Simulation summary

[rev-vdW-DF2] O(ads) on the Pt (111) facet, the most weakly bound atom of an adsorbed layer of 14.8 O atoms/nm² (7 per cell), with the others left on the surface, most stable site (remark: metastable, as a structure with a displaced host atom lies over 1 eV lower): largest displacement of a host atom (in the cell, from all its O atoms together) = 0.05 Å, strain energy of the host lattice (in the cell, from all its O atoms together) = 0.29 eV
[rev-vdW-DF2] subsurface interstitial O under the Si-terminated Mo3Si(110) surface, the most weakly bound atom of an adsorbed layer of 10.3 O atoms/nm² (7 per cell), with the others left on the surface, most stable site up to 2.15 Å deep (remark: metastable, as a structure with another adatom moved lies over 1 eV lower): largest displacement of a host atom (in the cell, from all its O atoms together) = 0.72 Å, strain energy of the host lattice (in the cell, from all its O atoms together) = 3.31 eV